DFT results

With DD-r2SCAN, we obtain for Pd substituting for Hf in baddeleyite-type hafnium oxide (μ_tot(q = -2) = 0 μB, μ_tot(q = -3) = 1 μB) (remark: such values missed their lab check) a Franck–Condon relaxation energy in charge state -2 after a vertical transition from charge state -3 of 1.39 eV, a Huang–Rhys factor S for relaxation in charge state -2 from the geometry of charge state -3 of 27, an energy of the effective phonon mode at charge -2, 1D configuration coordinate for the -2/-3 transition of 46 meV, a Franck–Condon relaxation energy in charge state -3 after a vertical transition from charge state -2 of 1.37 eV, a Huang–Rhys factor S for relaxation in charge state -3 from the geometry of charge state -2 of 30 and an energy of the effective phonon mode at charge -3, 1D configuration coordinate for the -2/-3 transition of 41 meV.